Simulation summary

Task: estimate the PET-MAD-S 1.6 (machine-learned potential) result for the (010) surface of In2GaPAs2 (space group Cm) (6.2 Å film).
Answer: surface energy γ 0.69 J/m^2

Q: What does PBEsol give for Cs2FI (space group R-3m)?
A: The V/N is 37.3 Å³ per atom.

Q: What does HSE06@PBE give for a film, in (001) orientation, of AlN (aluminum nitride) (with a thickness of about 8 Å)?
A: The valence band maximum below the vacuum level is 5.65 eV.

Q: What does PBE+D3(BJ) give for a free-standing 2D crystal of NbOI2 (niobium oxide diiodide) (space group C2) (1-layer)?
A: The enthalpy of formation is -1.44 eV atom⁻¹.